Q: What does r²SCAN+rVV10 give for a surface Mo atom (bonded to 10 Mo, and to S of the adsorbate; level with the adsorbate-free surface's top heavy atom; one of 2 alike) beside intact adsorbed PhSH on clean Mo(110) (adsorbate coverage of 0.89 per nm²) (remark: at best metastable, as a reacted form is lower)?
A: The lower end of the Mo–Mo bond-length range is 2.63 Å, the longest Mo-Mo bond distance is 3.18 Å and the Mo–S(ads) bond length is 2.43 Å.